First-principles data

With LDA, we obtain for Bi3Hf (#63) a volume of 27 Å³ per atom.
Calculations on FeZn2 (#141) with r2SCAN yield a density of states within about 0.4 eV of the Fermi level of 0.383 states/eV per atom, a spin polarisation near the Fermi level of -31.15 %, a shear modulus (Hill average) of 52.20 GPa, a Young's modulus (Hill average) of 137.1 GPa, an elastic constant C11 of 167.5 GPa and an elastic constant C12 of 85.63 GPa.
Calculations on the (010) surface of Rb2CuVS4 (Fddd) (6.6 Å film) with HSE12s yield a calculated band gap of 2.4 eV.
With PET-OMat-S (machine-learned potential), we obtain for the point defect Ge_Si in Os2Si2Yb (#139) (1/10 substitution) a substitution energy of 0.9 eV.
With HISS, we obtain for CrHfSi (#62) a density of states within about 0.4 eV of the Fermi level of 0.238 states/eV per atom.
Calculations on the neutral point defect Vac_Ga (5-fold site) in AuBa2Ga3Ge4 (#115) (40-atom cell, chemical potentials of the pure elements) with PET-OMat-S (machine-learned potential) yield a formation energy of 0.9 eV.
With LDA, we obtain for the (100) surface of KLiZnTe2 (C2/m) (12.0 Å film) (remark: doubtful: it includes the strain energy of another functional's geometry) a surface energy of 0.4 J/m².
With r2SCAN, we obtain for In substituting for Hg in CsLiHgSe2 (Cmme) (1 in 6) a substitution energy of 0.9 eV.
With HSE06, we obtain for a (11-20)-oriented surface of Co2NiPd3 (#156) (7.9-Å-thick slab) a calculated band gap of 0.0 eV.
With PBEsol, we obtain for BaPPd (#187) (remark: doubtful) a density of states within about 0.4 eV of the Fermi level of 0.702 states/eV per atom.
With MVS, we obtain for a (110)-oriented surface of AlCo2Ga (#225) (4.0-Å-thick slab) a magnetic moment of 0.7 μB per atom.
Calculations on the point defect As_Si (site 9 of 9) in Ge7Si9 (#8) (1/27 substitution) with HSE06 yield a calculated widest gap near the Fermi level of 0.922 eV and a calculated gap between filled and empty levels of 0.000 eV.